Computed values

When trigonal plutonium sesquioxide (P-3m1, No. 164) is calculated with HSE12s (remark: doubtful), the calculated band gap is 0.00 eV.

When a neutral Rb vacancy (6-fold site) in Rb3NaRu2O8 (P-3m1) (42-atom cell) is calculated with PBEsol, the net magnetic moment of the simulation cell (spin only) is 11 Bohr magnetons and the maximum local spin moment is 0.766 Bohr magnetons.

We ran HSE06 on rhombohedral HfZn3Ga3 (R-3m, No. 166) and found that its calculated band gap is 0.00 eV.

We ran HISS on the (100) surface of monoclinic SrCuNiF6 (C2, No. 5) (film 8.1 angstroms in thickness) and found that its calculated band gap is 5.59 eV.